The reaction Si2H6(g) + H* → Si2H5* + H2(g) (exchange with a surface group; the molecule's Si atom gives one of its own H atoms to the leaving group, and takes the surface's) at a surface Si atom on H/Si(001)-(2×1) (in-plane supercell area 2.36 nm²) was studied in r2SCAN+rVV10 (remark: not checked against measurements), where its reactant adsorption energy (negative if bound) equals -0.34 eV, its energy of the separated products relative to the separated reactants equals -0.30 eV, its energy of reaction from isolated reactants to adsorbed products, before any product desorbs equals -0.35 eV and its energy of desorption of the gaseous product equals 0.05 eV.
Within r2SCAN+rVV10, one H2O molecule in SiO2 (amorphous, low density) (TS geometry at one supercell's bottleneck, centred 3.02 Å from the nearest atom of the empty host, with a closest H–O contact of 2.19 Å) (remark: the glass is a bond-switching model; what the saddle joins is unconfirmed; a lower path may be missing; the top is approximate, as no saddle converged) is found to have a 7th highest harmonic eigenfrequency of the guest with the glass immobilised of 100 cm⁻¹ and a 8th highest harmonic eigenfrequency of the guest with the glass immobilised of 70 cm⁻¹.
the gas-phase dissociative ionization e⁻ + AsO(OH)2 → As(OH)2⁺ + O + 2 e⁻ was studied in PBE0-D3(BJ)//ωB97X-D3(BJ) (remark: not checked against measurements), where its reaction threshold energy from thermochemistry at 0 K equals 11.13 eV.
one Pt atom on free-standing monolayer 1H-WSe2 with one W vacancy was studied in HSE06+rVV10 on r2SCAN+rVV10 geometries (remark: the same calculation in r2SCAN+rVV10 missed its lab check), where its binding energy at the global-minimum site with respect to the free atom, positive if bound equals 8.35 eV, its energy at the penetration transition state, referenced to the free atom equals -8.20 eV, its energy at the global minimum site vs. adatom on the pristine sheet equals -5.77 eV and its transition-state energy for passing through the sheet, relative to an adatom on the pristine sheet equals -5.62 eV.
Within HISS, N on O's site in amorphous In-Ga-Zn oxide (In:Ga:Zn = 2:1:2) (mean over sites) (remark: a learned potential made the glass; not checked against measurements, and a related check on crystals missed; a single hole may be bound too weakly) is found to have an effective electron–electron correlation energy U of 0.10 eV.
Within ωB97M-V//r2SCAN+rVV10, the etch step (*N)SiF3 + CHF3(g) → *N(CHF2) + SiF4(g) (CHF3 breaking the last Si-N back bond; once the site has reacted with 2 HF) on β-Si3N4(0001) with 6.0 F and 6.0 NH per nm² (1.50 nm² cell) (remark: not checked against measurements; a better way to the gas may need less) is found to have a ΔE_des of the gaseous product of 0.33 eV.
Within r2SCAN+rVV10, SiF4 on a (2×1)-O overlayer at threefold hollows on W(110), θ_O = 1/2 ML (not dissociated, surface concentration 0.88E14 cm-2) is found to have a deformation energy of the substrate of 0.00 eV, an adsorbate preparation energy of 0.02 eV, a ΔE_int of the deformed adsorbate and slab of -0.40 eV, an Ec^nl contribution to E_ads of -0.23 eV, a change in zero-point vibrational energy on adsorption of 0.01 eV and a harmonic wavenumber of the highest-frequency adsorbate mode of 1022 cm⁻¹.
A Ga atom (bonded to 4 O; 3.86 Å from the defect) at an O vacancy holding one H (charge -1; as H on metal; the missing O was bonded to 1 In and 3 Zn; nearest metals Zn at 1.6 Å, Zn at 1.8 Å, In at 2.0 Å, Zn at 2.1 Å and Zn at 3.5 Å) in amorphous In-Ga-Zn oxide (In:Ga:Zn = 1:1:4) was studied in r²SCAN (remark: not checked against measurements; a learned potential made the glass; it may ionize in a larger cell; metals trap two of the electrons, and in HSE06 such forms are almost never as stable as charge +1; without the cell's charged background, about 0.2 eV higher per unit of positive charge; with the core hole its sign may differ), where its initial-state Ga 1s binding energy relative to the average for gallium in the defect-free film equals 0.25 eV and its Ga 1s binding energy shift without final-state effects, relative to the same atom in the absence of the defect equals 0.18 eV.